DFT results

With rev-vdW-DF2, we obtain for Rh(C₂H₅)F on Al/Rh-terminated RhAl(110) a shortest adsorbate-to-substrate Rh–Al bond distance of 2.36 Å, a shortest rhodium-rhodium bond from adsorbate to surface of 2.55 Å, a shortest adsorbate-to-substrate F–Al bond distance of 1.76 Å, a max. Rh-C bond length (adsorbate) of 2.42 Å, a max. C-H bond length (adsorbate) of 1.15 Å and a d_C–C of the adsorbed species of 1.51 Å.